{"compound": "Ca2Pt4Ge3Si", "space_group": "P-4m2", "method": "r²SCAN", "states at the Fermi level per eV per atom of its element (Ca 3d)": 0.31, "states at the Fermi level per eV per atom of its element (Pt 5d)": 0.35, "states at the Fermi level per eV per atom of its element (Ge 4s)": 0.032, "states at the Fermi level per eV per atom of its element (Ge 4p)": 0.41, "states at the Fermi level per eV per atom of its element (Si 3p)": 0.31}
{"compound": "InSc2Zn16", "space_group": "R3m", "method": "r²SCAN", "states at the Fermi level per eV per atom of its element (Sc 3d)": 0.69, "states at the Fermi level per eV per atom of its element (Zn 3d)": 0.005, "states at the Fermi level per eV per atom of its element (In 5s)": 0.025, "states at the Fermi level per eV per atom of its element (In 5p)": 0.20}
{"compound": "MoNb6Ta3", "space_group": "P2_1/m", "method": "r²SCAN", "states at the Fermi level per eV per atom of its element (Ta 5d)": 1.04, "states at the Fermi level per eV per atom of its element (Nb 4d)": 1.03, "states at the Fermi level per eV per atom of its element (Mo 4d)": 0.67}
{"compound": "As3La6P2S", "space_group": "C2/m", "method": "r²SCAN+rVV10", "states at the Fermi level per eV per atom of its element (La 5d)": 0.30, "states at the Fermi level per eV per atom of its element (La 4f)": 0.036, "states at the Fermi level per eV per atom of its element (As 4s)": 0.001, "states at the Fermi level per eV per atom of its element (As 4p)": 0.056, "states at the Fermi level per eV per atom of its element (P 3p)": 0.053, "states at the Fermi level per eV per atom of its element (S 3p)": 0.029}
{"compound": "Pt12Sc3V", "space_group": "P4/mmm", "method": "r²SCAN", "states at the Fermi level per eV per atom of its element (Sc 3d)": 0.14, "states at the Fermi level per eV per atom of its element (V 3d)": 1.06, "states at the Fermi level per eV per atom of its element (Pt 5d)": 0.69}
{"compound": "CaInNi", "space_group": "C2/m", "method": "r²SCAN", "states at the Fermi level per eV per atom of its element (Ca 3d)": 0.24, "states at the Fermi level per eV per atom of its element (Ni 3d)": 0.59, "states at the Fermi level per eV per atom of its element (In 5s)": 0.052, "states at the Fermi level per eV per atom of its element (In 5p)": 0.43}
{"compound": "ordered InSb0.75P0.25", "space_group": "Pmm2", "method": "r²SCAN+rVV10", "states at the Fermi level per eV per atom of its element (In 5s)": 0.00, "states at the Fermi level per eV per atom of its element (In 5p)": 0.00, "states at the Fermi level per eV per atom of its element (Sb 5s)": 0.00, "states at the Fermi level per eV per atom of its element (Sb 5p)": 0.003, "states at the Fermi level per eV per atom of its element (P 3p)": 0.001}
{"compound": "LaPd3Se4", "space_group": "Pm-3n", "method": "r²SCAN", "states at the Fermi level per eV per atom of its element (La 5d)": 0.021, "states at the Fermi level per eV per atom of its element (La 4f)": 0.066, "states at the Fermi level per eV per atom of its element (Pd 4d)": 0.49, "states at the Fermi level per eV per atom of its element (Se 4p)": 0.32}
{"compound": "Ni2Pd4Pt3", "space_group": "C2/m", "method": "r²SCAN", "states at the Fermi level per eV per atom of its element (Ni 3d)": 0.77, "states at the Fermi level per eV per atom of its element (Pd 4d)": 0.77, "states at the Fermi level per eV per atom of its element (Pt 5d)": 0.87}
{"compound": "GeLa5Zn4", "space_group": "P4/mmm", "method": "r²SCAN", "states at the Fermi level per eV per atom of its element (La 5d)": 1.25, "states at the Fermi level per eV per atom of its element (La 4f)": 0.14, "states at the Fermi level per eV per atom of its element (Zn 3d)": 0.017, "states at the Fermi level per eV per atom of its element (Ge 4s)": 0.033, "states at the Fermi level per eV per atom of its element (Ge 4p)": 0.54}
{"compound": "ZrCr3Ge2", "space_group": "P63/mmc", "method": "r²SCAN", "states at the Fermi level per eV per atom of its element (Zr 4d)": 0.42, "states at the Fermi level per eV per atom of its element (Cr 3d)": 0.53, "states at the Fermi level per eV per atom of its element (Ge 4s)": 0.034, "states at the Fermi level per eV per atom of its element (Ge 4p)": 0.12}
{"compound": "AgAl3La2Pd4", "space_group": "P-4m2", "method": "r²SCAN", "states at the Fermi level per eV per atom of its element (La 5d)": 0.82, "states at the Fermi level per eV per atom of its element (La 4f)": 0.093, "states at the Fermi level per eV per atom of its element (Pd 4d)": 0.21, "states at the Fermi level per eV per atom of its element (Ag 4d)": 0.057, "states at the Fermi level per eV per atom of its element (Al 3p)": 0.65}
{"compound": "Lu2Os2Si2C", "space_group": "C2/m", "method": "r²SCAN", "states at the Fermi level per eV per atom of its element (Lu 5d)": 0.34, "states at the Fermi level per eV per atom of its element (Lu 4f)": 0.002, "states at the Fermi level per eV per atom of its element (Os 5d)": 0.32, "states at the Fermi level per eV per atom of its element (Si 3p)": 0.16, "states at the Fermi level per eV per atom of its element (C 2p)": 0.066}
{"compound": "Fe3Ga2Y", "space_group": "P6/mmm", "method": "r²SCAN", "states at the Fermi level per eV per atom of its element (Y 4d)": 0.37, "states at the Fermi level per eV per atom of its element (Fe 3d)": 0.69, "states at the Fermi level per eV per atom of its element (Ga 4s)": 0.016, "states at the Fermi level per eV per atom of its element (Ga 4p)": 0.19}
{"compound": "BiCa2IrO6", "space_group": "P2_1/c", "method": "r²SCAN", "states at the Fermi level per eV per atom of its element (Ca 3d)": 0.031, "states at the Fermi level per eV per atom of its element (Bi 6s)": 0.078, "states at the Fermi level per eV per atom of its element (Bi 6p)": 0.063, "states at the Fermi level per eV per atom of its element (Ir 5d)": 1.44, "states at the Fermi level per eV per atom of its element (O 2p)": 0.21}
{"compound": "Cs2MnSe3", "space_group": "Cmcm", "method": "r²SCAN+rVV10", "states at the Fermi level per eV per atom of its element (Mn 3d)": 0.11, "states at the Fermi level per eV per atom of its element (Se 4p)": 0.14}